Calculated properties

| crystal | symmetry | functional | remark | result |
|---|---|---|---|---|
| In4C3 | R-3m | SevenNet-0 (machine-learned potential) | without LO-TO splitting | highest zone-center phonon 565 cm⁻¹ |
| TiNi2Zn3 | P4/mmm | GGA-PBEsol | - | bulk modulus 150 GPa |